When Ag1 F6 Rb2 Tl1 (space group #12) (under uniaxial strain of +2% in the [100] direction) is calculated with HSE06 hybrid DFT, the longest F bond length in the first coordination shell is 2.494 angstrom and the ⟨ε⊥⟩ is -0.737 %.